Simulation summary

PBEsol predicts that AlKSeTe (space group I212121, No. 24) (under uniaxial strain of +1.2% in the [010] direction) has an energy relative to the unstrained cell of 0.525 meV/atom and a uniaxial stress, positive in tension of 0.442 GPa.
mTASK gives InScRb2I2Br4 (space group P-1, No. 2) a hole mass (harmonic mean over directions) of 0.764 m_e.
HISS predicts that Ni2CuAl3 (space group Imma, No. 74) has a density of states within about 0.4 eV of the Fermi level of 0.281 states/eV per atom, a highest zone-centre vibration of the computed cell of 387.8 cm⁻¹ and an energy of mixing from AlCu and AlNi in the P6/mmm structure of -11.58 meV/atom.
PET-OMat-S+D3(BJ) (machine-learned potential) gives NaLi2LaP2 (space group P-3m1) a bulk modulus of 58 GPa.
MACE-MPA-0 (machine-learned potential) predicts that HfTiAg2 (space group P4mm) has a bulk modulus of 128 GPa.
PET-OMat-S (machine-learned potential) gives ThNBr (space group P4/nmm) (-1.5% biaxial strain in the (001) plane) (remark: without LO-TO splitting) a top optical phonon of 595 cm-1.
WC predicts that EuGe2-type barium disilicide has a density of states within about 0.2 eV of the Fermi level of 0.371 states/eV per atom and a mean Fermi velocity of 5.882 10⁵ m/s.
SevenNet-0 (machine-learned potential) predicts that ScSbSe (space group I4/mmm, No. 139) has a lowest optical phonon at the zone centre (negative if imaginary) of -45.03 cm⁻¹.
HSE06 predicts that AgKTe (space group P63/mmc, No. 194) has a calculated smallest direct gap of 1.418 eV.
r2SCAN gives Zn2Ge2P2SbAs (space group P1, No. 1) a hole mass (harmonic mean over directions) of 0.142 m_e, a highest zone-centre vibration of the computed cell of 363.8 cm⁻¹ and an energy of mixing from ZnGePAs and ZnGePSb in the Cc structure of 12.28 meV/atom.
PBEsol predicts that InAgZr2 (space group Cmmm, No. 65) (with the lattice vectors of Zr2ZnIn) has a phonon-limited resistivity at 300 K of 27.6 μΩ cm.
r2SCAN predicts that TiNa2RbCsTe4 (space group P2, No. 3) has a mean electronic relative permittivity of 4.066 and a long-wavelength refractive index (mean over directions) of 2.016.